First-principles data

formula  space group  functional  result
Ba2Pt2Zn  Immm  DFT (r2SCAN)  mean atoms-in-molecules (AIM) basin volume for Ba 26.9 Å3; mean atoms-in-molecules (AIM) basin volume for Pt 28.4 Å3; mean atoms-in-molecules (AIM) basin volume for Zn 19.5 Å3
TiTa$_2$W  Fm-3m  DFT (r2SCAN)  Im ε$_{inter}$ at ħω = 3 eV 17; Im ε$_{inter}$ at ħω = 5 eV 17
FrLaMnSe3  Cmcm  r2SCAN+rVV10  net magnetization 0.00 μ_B/atom
Cr$_2$Os$_3$Ir$_3$  Pm  DFT (r2SCAN)  net magnetization 0.00 μ_B/atom